First-principles data

Compound; Symmetry; System; Theory; Surface energy γ [J m⁻²]
NbNiGe; Pnma, no. 62; (100) face, terminated by Nb over Ni; r2SCAN; 2.59
AgPdAuF6; P4_2nm, no. 102; (110) face, terminated by F over 2 F; r2SCAN; 0.29
Nb2Ru; P-3m1, no. 164; (10-10) face, terminated by NbRu over 2 Nb; r2SCAN; 2.72
β-molybdic oxide; P2_1/c, no. 14; (102) face, terminated by O over MoO; r2SCAN; 0.40
Ca4Ti3O10; Pbca; (010) surface, ending in 3 O over 2 Ca; r2SCAN; 1.09
Mg3Hg2Se5; I-4m2, no. 119; (1110) face, terminated by Mg3Hg2Se5 over Mg3Hg2Se5; r²SCAN+rVV10; 0.49
C3H4KN3OS3; P-1, no. 2; (011) face, terminated by H (out of HN) over S (out of HS), H (out of HS), N (out of HN) and C; r²SCAN+rVV10; 0.23
FePS; P2_1/c, no. 14; (100) face, terminated by S over Fe; r2SCAN; 1.04
Sc4O5; I4/m, no. 87; (101) face, terminated by O over Sc, O and Sc; r2SCAN; 1.50
La6As5Se; C2/m; (131) surface, ending in La6As5Se over La6As5Se; r²SCAN+rVV10; 0.78
HfTe; P-6m2, no. 187; (0001) face, terminated by half a plane of Te over Hf; r2SCAN; 1.25
sodium metathioborate; R-3c, no. 167; (11-20) face, terminated by Na (out of Na2S) over NaS (out of Na2S) and S; r2SCAN; 0.31
Ca6NbO8; Fm-3m, no. 225; (111) face, terminated by half a plane of Ca over O; r2SCAN; 0.96
Ba2BiInS5; Cmc21; (010) surface, ending in S over S; r²SCAN+rVV10; 0.62
Ti4MoC4; I4/m; (001) surface, ending in Ti4MoC4 over Ti4MoC4; r2SCAN; 1.79
NiAuBi2; P-3m1, no. 164; (10-10) face, terminated by Bi over NiAu; r2SCAN; 0.57
Ba2Cu(OH)6; P21/c; (010) surface, ending in H over half a plane of O4H2 and BaH; r2SCAN; 0.62
post-titanite CaGe2O5; -; (201) face, terminated by O over O and CaGe2O2; r2SCAN; 1.20
TlMnAs3S6; P31c, no. 159; (10-10) face, terminated by half a plane of S over S, As, Tl, As, S, 2 S, As, S, 2 Mn, S, As, 2 S, S, As, Tl, As, S, 2 S and S; r2SCAN; 0.10
Sn5Se4; P2_1/c, no. 14; (001) face, terminated by Sn over Se; r²SCAN+rVV10; 0.49
Zn2Fe(PO4)2·4H2O; P2_1/c, no. 14; (10-1) face, terminated by H over half a plane of H and H; r²SCAN+U; 0.38
SrNi2Ge2; I4/mmm, no. 139; (001) face, terminated by half a plane of Sr over Ge; r2SCAN; 1.04
V3AsTe3; P63/m; (21-31) surface, ending in V over Te; r2SCAN; 0.62
L12 UIn3; -; (110) face, terminated by half a plane of In over UIn; r2SCAN; 1.15